Computed values

compound  case  theory  remark  result
a-SiO2 (4.1 OH/nm²)  reaction O-H* + Hf(OtBu)4 → O-Hf(OtBu)3* + tBuOH (Hf(OtBu)4 = tetrakis(tert-butoxo)hafnium) at a full inhibitor layer of acetic acid (bound by AcOH + OH* → C2H3O2* + H2O; 3.4 per nm²), less one molecule per cell,, at a gas pressure of 10 Pa, in a 1.45 nm² simulation cell  transition-state theory on r2SCAN+rVV10  not checked against measurements; an unconfirmed saddle; one patch of a glass that a learned potential made; the slab has a lower form; with estimated vibrations  activation energy for reaction out of the adsorbed state from the Arrhenius equation at 250 °C 0.26 eV; log10(A / s⁻¹) for the reaction from the adsorbed state at 250 °C 13.1; log10 of the rate constant from the adsorbed state in s⁻¹ at 250 °C 10.6; log10 of the reverse rate constant in s⁻¹ at 250 °C 7.7; base-10 logarithm of the reactive sticking coefficient, 250 °C -2.0
a-Si3N4 slab terminated by NH2 (4.3 nm⁻²) and NH (4.3 nm⁻²)  reaction N-H* + MoCl5 → N-MoCl4* + HCl at a full inhibitor layer of 2,2,6,6-tetramethyl-3,5-heptanedione (enol) (bound by Hthd + NH2* → C11H19O2* + NH3; 1.7 per nm²), less one molecule per cell,, at a gas pressure of 10 Pa, in a 1.16 nm² simulation cell  transition-state theory on r2SCAN+rVV10  not checked against measurements; an unconfirmed saddle; its edge-sharing tetrahedra may be unusually reactive; one patch of a glass that a learned potential made; the adsorbed precursor is ionized, so this holds only at about one per cell; the reference layer relaxed to a lower form; the slab has a lower form; with estimated vibrations  activation energy for reaction out of the adsorbed state from the Arrhenius equation at 400 °C 0.05 eV; log10(A / s⁻¹) for the reaction from the adsorbed state at 400 °C 10.6; log10 of the rate constant from the adsorbed state in s⁻¹ at 400 °C 10.2